Calculated properties

Calculations on the transition state of the gas-phase protolysis Cu(hfac)(vtms) + HI → Cu(vtms)I + Hhfac (singlet path; Hhfac: hexafluoroacetylacetone (enol), hfac: hexafluoroacetylacetonate, vtms: vinyltrimethylsilane, SiC5H12) with ωB97X-D3(BJ) yield a length of the Cu-O bond being cleaved of 2.00 Å, a Cu-O Mayer bond order (breaking bond) of 0.48, a length of the H-I bond being cleaved of 1.72 Å, a H-I Mayer bond order (breaking bond) of 0.73, a length of the forming Cu–I bond of 2.67 Å and a Mayer bond order (MBO) of the Cu–I bond being formed of 0.45.

With ωB97X-D3(BJ), we obtain for the gas-phase protolysis Cu(P(CH3)3)(acac) + HI → Cu(P(CH3)3)I + Hacac (Hacac: acetylacetone (enol), acac: acetylacetonate) a length of the reacting Cu–O bond in the first reactant of 1.99 Å, a Mayer's bond order for the reacting copper-oxygen bond in the first-listed reactant of 0.83, a first reactant's Hirshfeld charge on copper of 0.29 e, a H–I interatomic distance for the bond undergoing reaction in the second reactant of 1.61 Å and a MBO of the reacting H–I bond in reactant 2 of 0.99.

Calculations on the gas-phase protolysis Cu(P(CH3)3)(acac) + HCOOH → Cu(P(CH3)3)(HCOO) + Hacac (Hacac: acetylacetone (enol), acac: acetylacetonate) with ωB97X-D3(BJ) yield a length of the reacting Cu–O bond in the first reactant of 1.99 Å, a Mayer's bond order for the reacting copper-oxygen bond in the first-listed reactant of 0.83, a first reactant's Hirshfeld charge on copper of 0.29 e, a H–O interatomic distance for the bond undergoing reaction in the second reactant of 0.97 Å and a MBO of the reacting H–O bond in reactant 2 of 0.95.

With ωB97X-D3(BJ), we obtain for the transition state of the gas-phase ligand exchange Cu(P(CH3)3)(acac) + Zn(C2H5)2 → Cu(P(CH3)3)(C2H5) + Zn(C2H5)(acac) (singlet path; acac: acetylacetonate) a length of the Cu-O bond being cleaved of 1.91 Å, a Cu-O Mayer bond order (breaking bond) of 0.43, a length of the Zn-C bond being cleaved of 2.04 Å, a Zn-C Mayer bond order (breaking bond) of 0.82, a length of the forming Cu–C bond of 2.68 Å and a Mayer bond order (MBO) of the Cu–C bond being formed of 0.11.